Simulation summary

WC run on Ba2Pt2SnSbGe4 [Amm2] (remark: doubtful: it includes the strain energy of another functional's geometry) finished: energy of mixing ΔE_mix (reference states: BaPtSnGe2 and BaPtSbGe2, both in space group I4mm) = 0.982 meV atom⁻¹